Relaxed structures from a DFT study of a free-standing (011) film of 8 cation layers cut from polar orthorhombic (Pca21) Hf0.5Zr0.5O2; polar axis c, Hf and Zr in alternate planes, with 1 H2O taken up on each face per 37 Å² cell

They can include metastable forms, forms that only their symmetry keeps from distorting, and reference structures, such as a clean host or a free molecule. Many lattices were held, and may come from another functional. Learned potentials proposed many of the starting structures, and made any amorphous part.

A film (4 H, 8 Hf, 34 O and 8 Zr atoms), relaxed in r2SCAN+rVV10:
54
Lattice="5.2481 0 0 0.0182 7.1418 0 0 0 31.7" pbc="T T F"
H 0.398 6.199 7.024
O 5.244 6.799 7.648
H 3.034 4.363 8.914
Hf 0.187 0.091 9.539
O 4.123 1.711 9.466
O 1.43 1.758 9.483
O 3.616 4.521 9.662
O 0.997 5.214 9.81
Zr 0.179 3.308 9.995
Hf 2.849 1.618 11.103
O 4.032 6.866 11.057
O 1.388 0.075 11.352
Zr 2.469 5.382 11.374
O 1.701 3.342 11.574
O 4.423 2.898 11.667
O 3.816 5.11 12.981
O 3.281 1.055 13.134
O 1.218 5.381 13.13
Zr 5.076 7.033 13.069
Hf 0.169 3.569 13.346
O 0.709 1.579 13.646
O 4.116 3.338 14.846
O 1.53 3.582 14.933
Hf 2.818 5.206 14.892
Zr 2.488 1.688 14.963
O 4.502 6.515 14.99
O 1.856 6.885 15.42
O 3.755 1.539 16.604
O 1.147 1.775 16.721
O 3.324 4.678 16.805
Hf 0.101 7.127 16.796
Zr 5.082 3.389 16.864
O 0.689 5.169 17.16
O 3.99 6.901 18.354
Hf 2.701 1.617 18.482
Zr 2.379 5.325 18.519
O 1.336 0.03 18.554
O 4.427 2.823 18.692
O 1.712 3.331 18.898
O 3.772 5.035 20.039
Zr 4.968 6.981 20.336
O 3.223 1.084 20.401
O 1.168 5.343 20.367
Hf 0.075 3.49 20.539
O 0.644 1.54 20.888
Hf 2.736 5.105 21.823
O 3.864 3.322 21.942
O 4.325 6.37 22.124
Zr 2.399 1.764 22.218
O 1.384 3.57 22.189
O 1.733 6.768 22.644
H 0.772 6.64 22.806
O 2.837 1.74 24.12
H 3.515 2.123 24.676

A film (4 H, 8 Hf, 34 O and 8 Zr atoms), relaxed in r2SCAN+rVV10:
54
Lattice="5.2481 0 0 0.0182 7.1418 0 0 0 31.1" pbc="T T F"
H 5.068 0.209 7.015
O 0.366 6.709 7.496
H 4.753 5.396 8.184
O 4.612 4.754 8.926
O 2.295 1.809 9.019
O 5.043 1.793 9.162
O 1.965 5.337 9.228
Hf 1.118 0.148 9.288
Zr 1.074 3.482 9.467
Hf 3.674 1.746 10.629
Zr 3.525 5.305 10.67
O 2.561 0.024 10.858
O 2.53 3.471 10.936
O 5.096 6.953 10.852
O 5.075 3.532 11.055
O 4.098 1.677 12.702
O 4.11 5.303 12.732
O 1.363 1.723 12.85
O 1.431 5.264 12.803
Zr 0.372 7.05 12.981
Hf 0.37 3.51 13.05
Zr 2.864 1.698 14.351
Hf 2.891 5.281 14.362
O 1.857 7.046 14.524
O 1.83 3.513 14.585
O 4.36 3.502 14.635
O 4.411 7.051 14.65
O 3.429 1.68 16.407
O 3.415 5.298 16.407
O 0.746 1.686 16.488
O 0.683 5.301 16.499
Zr 4.945 3.47 16.683
Hf 4.919 7.09 16.705
Zr 2.164 5.294 18.003
Hf 2.215 1.712 18.061
O 1.182 3.476 18.2
O 1.152 7.091 18.241
O 3.745 3.405 18.334
O 3.677 7.108 18.345
O 2.737 5.17 20.003
O 0.037 5.252 20.086
O 2.661 1.845 20.186
O 5.171 1.626 20.253
Hf 4.232 3.465 20.405
Zr 4.132 7.005 20.423
Hf 1.467 5.257 21.561
Zr 1.401 1.484 21.787
O 0.536 3.457 21.859
O 2.749 6.943 21.871
O 0.272 6.909 22.033
O 3.138 3.994 22.134
H 3.031 3.375 22.897
O 2.189 2.038 23.596
H 2.707 1.393 24.085
